Calculated properties

We ran LDA on Sr2PdH4 (I4/mmm) and found that its volume per atom is 13.8 A^3/atom.
When Au4Ca3SrP4 (No. 12) is calculated with PET-OMat-S (machine-learned potential), the formation energy is -0.90 eV atom⁻¹.
When Cu4As (No. 87) is calculated with r2SCAN, the volume per atom is 12.5 A^3/atom.
We ran r2SCAN on rhombohedral perovskite potassium niobate (+1% equibiaxial strain in (0001)) and found that its theoretical smallest direct gap is 3.753 eV.